Simulation summary

Within SG4, a (110) slab of SrNi$_{4}$P$_{2}$ in Cmmm (film thickness 14.9 Å) (remark: doubtful: it includes the strain energy of another functional's geometry) is found to have a surface energy of 1.45 J/m².